Simulation summary

Formula; Case; Method; Remark; E_ads of the molecule (negative = bound) [eV]
OH-terminated amorphous HfO2 (6.7 OH nm⁻²); "HfCl4 adsorbed on a full inhibitor layer of trimethoxy(phenyl)silane (bound by SiPh(OMe)3 + H* → SiC8H11O2* + CH4O; 2.5 per nm²), less one molecule per cell,, supercell area of 1.19 nm²"; r²SCAN+rVV10; "not checked against measurements; includes a rearrangement of the surface; one patch of a glass that a learned potential made; the reference layer relaxed to a lower form"; -2.51
methylated a-SiO2 representing SiOCH, with surface densities of 2.8 nm⁻² for Si-CH3 and 1.4 nm⁻² for OH; (tert-butyl)phosphine adsorbed, supercell area of 1.45 nm²; ωB97M-V//r²SCAN+rVV10; "not checked against measurements; one patch of a glass that a learned potential made; the slab may have a lower form"; -0.68
amorphous Si3N4 with surface densities of 4.3 NH2 and 4.3 NH per nm²; "tricarbonyl(trimethylenemethane)ruthenium adsorbed on a full inhibitor layer of dichlorodimethylsilane (bound by SiMe2Cl2 + H* → SiC2H6Cl* + HCl; 2.6 per nm²), less one molecule per cell,, supercell area of 1.16 nm²"; HSE06-D3(BJ)//r²SCAN+rVV10; "not checked against measurements; one patch of a glass that a learned potential made; the slab has a lower form"; -0.62
Ru(0001) (clean surface); "tetrakis(dimethylamido)hafnium adsorbed on a full inhibitor layer of aniline (bound by aniline → C6H6N* + ½ H2; 1.9 per nm²), supercell area of 1.57 nm²"; rev-vdW-DF2//r²SCAN+rVV10; not checked against measurements; -0.88
Cu(111) (clean surface); "methoxo(methyl)bis(methylcyclopentadienyl)hafnium adsorbed on a full inhibitor layer of acetylacetone (enol) (bound by Hacac → C5H7O2* + ½ H2; 2.7 per nm²), supercell area of 1.48 nm²"; rev-vdW-DF2//r²SCAN+rVV10; "not checked against measurements; the inhibitors move aside, over an unknown barrier"; -0.53
bare W(110); "isopropoxodimethylaluminium adsorbed on a full inhibitor layer of acetylacetone (enol) (bound by Hacac → C5H7O2* + ½ H2; 2.7 per nm²), 1.48 nm² cell"; rev-vdW-DF2//r²SCAN+rVV10; not checked against measurements; -0.50
amorphous Al2O3 with 7.2 OH per nm²; "WF6 adsorbed on a full inhibitor layer of acetic acid (bound by AcOH + OH* → C2H3O2* + H2O; 5.4 per nm²), less one molecule per cell,, 1.11 nm² cell"; rev-vdW-DF2//r²SCAN+rVV10; "not checked against measurements; one patch of a glass that a learned potential made; the reference layer relaxed to a lower form; the slab has a lower form"; -0.38
Mo(110) (clean surface); benzoic acid adsorbed, supercell area of 1.12 nm²; rev-vdW-DF2//r²SCAN+rVV10; this method missed its lab check on desorption; -3.78
bare TiN(100); "MoOCl4 adsorbed on a full inhibitor layer of butanal (bound by butanal → C4H7O* + ½ H2; 5.6 per nm²), 1.78 nm² cell"; r²SCAN+rVV10; "not checked against measurements; the adsorbed precursor is ionized, so this holds only at about one per cell"; -1.70